Computed values

Crystal; Case; Method; Remark; Result
C in place of one Ti atom 2.2 Å below the TiN(100) surface; C moves off-site on relaxation; RPBE on rescaled rev-vdW-DF2 geometries; "the same calculation in rev-vdW-DF2 missed its lab check on pure metals; metastable, as a structure with a displaced host atom lies over 1 eV lower"; ΔE for host + CH4(g) → host with C in place of one Ti + 2 H2(g) + Ti(s) 8.14 eV
substitutional F impurity at a lattice site 1.8 Å beneath the (100) surface of Ir; -; rev-vdW-DF2; "this method missed its lab check on pure metals; the real surface reconstructs, unlike this one"; "ΔE for host + HF(g) → host with F replacing one Ir + ½ H2(g) + Ir(s) 4.42 eV; energy change on moving the impurity to this site from an equivalent site 3.8 Å below the surface 0.03 eV"
oxygen substituting for a single rhodium atom 0.8 Å beneath the silicon-terminated (011) surface of RhSi in the MnP structure; c > a > b cell setting, O does not stay on the site when relaxed; BEEF-vdW on rescaled rev-vdW-DF2 geometries; the same calculation in rev-vdW-DF2 missed its lab check on pure metals; "substitution energy ΔE_sub (O reservoir: H2O gas minus H2, Rh reservoir: solid Rh) 1.77 eV; energy change on moving the impurity to this site from an equivalent site 3.3 Å below the surface -0.89 eV"
Mo in place of one Al atom in the top plane of the Al-terminated RuAl(100) surface; -; r2SCAN+rVV10 on rescaled rev-vdW-DF2 geometries; "the same calculation in rev-vdW-DF2 missed its lab check on pure metals; magnetic, but relaxed without spin"; "energy to replace one aluminum atom with molybdenum using the elemental solids as reservoirs 2.37 eV; energy change on moving the impurity to this site from an equivalent site 5.8 Å below the surface 1.82 eV"
substitutional Ta impurity at a lattice site 2.1 Å beneath the (111) surface of Cu; -; r2SCAN+rVV10 on rescaled rev-vdW-DF2 geometries; the same calculation in rev-vdW-DF2 missed its lab check on pure metals; "energy to replace one copper atom with tantalum using the elemental solids as reservoirs 1.38 eV; energy change on moving the impurity to this site from an equivalent site 4.1 Å below the surface 0.03 eV"
Si in place of one Al atom in the top plane of the Al-terminated Al3Ti(110) surface; -; rev-vdW-DF2; this method missed its lab check on pure metals; "energy to replace one aluminum atom with silicon using the elemental solids as reservoirs -0.28 eV; energy change on moving the impurity to this site from an equivalent site 5.4 Å below the surface -0.08 eV"
N in place of one Mo atom 1.7 Å below the Si-terminated hexagonal MoSi2(10-11) surface; N relaxes off the site; RPBE on rescaled rev-vdW-DF2 geometries; "the same calculation in rev-vdW-DF2 missed its lab check on pure metals; metastable, as a structure with a displaced host atom lies lower"; "E_form(N_Mo) with respect to NH3(g) − 3/2 H2(g) and solid Mo 3.00 eV; energy change on moving the impurity to this site from an equivalent site 4.6 Å below the surface -1.80 eV"
C replacing one Si atom at a depth of 3.5 Å in Ni-terminated δ-Ni2Si(100); lattice parameters b < a < c; RPBE on rescaled rev-vdW-DF2 geometries; "the same calculation in rev-vdW-DF2 missed its lab check on pure metals; the clean slab may be magnetic"; ΔE for host + CH4(g) → host with C in place of one Si + 2 H2(g) + Si(s) 4.52 eV
Al/Ir-terminated (110) face of IrAl with one hydrogen atom substituted at a top-layer aluminum site; H sits at the side of the vacancy, whose formation is included; r2SCAN+rVV10 on rescaled rev-vdW-DF2 geometries; the same calculation in rev-vdW-DF2 missed its lab check on pure metals; "substitution energy (H taken from gaseous ½ H2, Al returned to solid Al) 2.89 eV; energy change on moving the impurity to this site from an equivalent site 4.4 Å below the surface -0.04 eV"
Re_Ti in a-TiN; sample mean, one value per site; PBEsol on r2SCAN geometries; "not checked against measurements; a learned potential made the glass"; substitution energy with bulk Re and bulk Ti as reference states 3.29 eV
O in place of one Sc atom 4.8 Å below the Sc-terminated ScSi(010) surface; axes c < a < b, O relaxes off the site; RPBE on rescaled rev-vdW-DF2 geometries; the same calculation in rev-vdW-DF2 missed its lab check on pure metals; substitution energy ΔE_sub (O reservoir: H2O gas minus H2, Sc reservoir: solid Sc) 2.53 eV
one gallium atom incorporated on the tungsten sublattice of tetragonal WSi2 at 1.2 Å below the silicon-terminated (112) face; Ga moves off-site on relaxation; rev-vdW-DF2; this method missed its lab check on pure metals; "E_form(Ga_W) with respect to GaH3(g) − 3/2 H2(g) and solid W 0.60 eV; energy change on moving the impurity to this site from an equivalent site 5.1 Å below the surface -1.06 eV"
Ti in place of one Mo atom in the top plane of the stepped Mo(321) surface; -; BEEF-vdW on rescaled rev-vdW-DF2 geometries; the same calculation in rev-vdW-DF2 missed its lab check on pure metals; "energy to replace one molybdenum atom with titanium using the elemental solids as reservoirs -0.85 eV; energy change on moving the impurity to this site from an equivalent site 4.0 Å below the surface -0.03 eV"
Sb in place of one Si atom 3.0 Å below the Co/Si-terminated CoSi(100) surface; -; rev-vdW-DF2; "this method missed its lab check on pure metals; the clean slab may be magnetic"; E_form(Sb_Si) with respect to SbH3(g) − 3/2 H2(g) and solid Si 1.03 eV
substitutional Al impurity at a lattice site 0.3 Å beneath the (10-11) surface of Ru; -; RPBE on rescaled rev-vdW-DF2 geometries; the same calculation in rev-vdW-DF2 missed its lab check on pure metals; "energy to replace one ruthenium atom with aluminum using the elemental solids as reservoirs -1.48 eV; energy change on moving the impurity to this site from an equivalent site 4.4 Å below the surface -0.78 eV"
single Sn_Si defect 5.1 Å beneath the Si-terminated PtSi(011) surface; lattice parameters b < a < c; rev-vdW-DF2; this method missed its lab check on pure metals; E_f(Sn_Si) with μ_Sn from solid α-Sn and μ_Si from solid Si 0.91 eV
Ti substituting for one Al atom at a depth of 4.3 Å in Al/Rh-terminated RhAl(110); -; RPBE on rescaled rev-vdW-DF2 geometries; the same calculation in rev-vdW-DF2 missed its lab check on pure metals; energy to replace one aluminum atom with titanium using the elemental solids as reservoirs 0.37 eV
IrSi(011) slab with one Ag atom substituted at the Ir site 0.8 Å below its Si-terminated surface; lattice parameters b < a < c; rev-vdW-DF2; this method missed its lab check on pure metals; "energy to replace one iridium atom with silver using the elemental solids as reservoirs 0.77 eV; energy change on moving the impurity to this site from an equivalent site 3.5 Å below the surface -0.52 eV"
ZrSi2(021) slab with one P atom substituted at the Zr site 1.1 Å below its Si-terminated surface; axes c < a < b, P relaxes off the site; rev-vdW-DF2; "this method missed its lab check on pure metals; a whole plane shifted sideways, so it may depend on the slab's size; metastable, as a structure with a displaced host atom lies lower"; E_form(P_Zr) with respect to PH3(g) − 3/2 H2(g) and solid Zr 2.87 eV
sulfur incorporated at one aluminum lattice site in the surface plane of Al-terminated gamma-phase TiAl(110); 4-atom cell indexing; rev-vdW-DF2; this method missed its lab check on pure metals; "substitution energy ΔE_sub (S reservoir: H2S gas minus H2, Al reservoir: solid Al) -1.55 eV; energy change on moving the impurity to this site from an equivalent site 5.5 Å below the surface -1.64 eV"
Cl substituting for one Ni atom at a depth of 4.0 Å in Ni/Si-terminated NiSi(111); c > a > b cell setting, Cl does not stay on the site when relaxed; BEEF-vdW on rescaled rev-vdW-DF2 geometries; "the same calculation in rev-vdW-DF2 missed its lab check on pure metals; metastable, as a structure with a displaced host atom lies over 1 eV lower"; formation energy of substitutional Cl on the Ni site, with μ_Cl from gas-phase HCl − ½ H2 and μ_Ni from ferromagnetic bulk Ni 5.11 eV
Mo3Si(110) slab with one Ga atom substituted at the Mo site 2.4 Å below its Si-terminated surface; -; RPBE on rescaled rev-vdW-DF2 geometries; the same calculation in rev-vdW-DF2 missed its lab check on pure metals; "E_form(Ga_Mo) with respect to GaH3(g) − 3/2 H2(g) and solid Mo 0.24 eV; energy change on moving the impurity to this site from an equivalent site 4.1 Å below the surface -0.09 eV"
N in place of one Si atom 5.4 Å below the Si-terminated C49-TiSi2(021) surface; axes a < c < b, N relaxes off the site; r2SCAN+rVV10 on rescaled rev-vdW-DF2 geometries; "the same calculation in rev-vdW-DF2 missed its lab check on pure metals; the real surface would probably be partly covered by its own adatoms"; E_form(N_Si) with respect to NH3(g) − 3/2 H2(g) and solid Si 2.39 eV
substitutional Cu impurity at a lattice site 4.6 Å beneath the (111) surface of Pt; -; RPBE on rescaled rev-vdW-DF2 geometries; the same calculation in rev-vdW-DF2 missed its lab check on pure metals; energy to replace one platinum atom with copper using the elemental solids as reservoirs -0.53 eV